Simulation summary

With HISS+SOC, we obtain for Ga4InO12Sc3 [C2/m, No. 12] a theoretical energy band gap of 5.42 eV.
Calculations on the (010) surface of Rb2Cu2ZrS4 [C2/m] (3.8 Å film) with r²SCAN yield a theoretical energy band gap of 2.22 eV.
With LDA, we obtain for MoTa3 [P21/m, No. 11] a theoretical energy band gap of 0.00 eV.
With HSE06, we obtain for a film, in (11-20) orientation, of GaInTe (~8 Å thick) a theoretical energy band gap of 0.00 eV.
Calculations on a (11-20) slab of AsNaRb2 [P63/mmc, No. 194] (10.8 Å thick) with HSE06 yield a theoretical energy band gap of 0.51 eV.
With r²SCAN, we obtain for Cu4InMn [P63mc, No. 186] a theoretical energy band gap of 0.00 eV.
With GGA-PBEsol, we obtain for a (111) slab of Ge3Pu [Pm-3m, No. 221] (7.2 Å thick) (remark: not the ground state) a theoretical energy band gap of 0.00 eV.
With r2SCAN+rVV10, we obtain for Mg3Ni4Sc [P4/mmm, No. 123] a theoretical energy band gap of 0.00 eV.
Calculations on Pb2U [Cmmm, No. 65] with PBEsol+SOC yield a theoretical energy band gap of 0.00 eV.
With HSE06, we obtain for Co2FeNi2 [I4mm, No. 107] a theoretical energy band gap of 0.00 eV.
Calculations on a (101) slab of Ni5Sc4Zr [P4/mmm, No. 123] (6.1 Å thick) with HSE06 yield a theoretical energy band gap of 0.00 eV.
With HISS, we obtain for Co4FeNi4 [I4/mmm, No. 139] a theoretical energy band gap of 0.00 eV.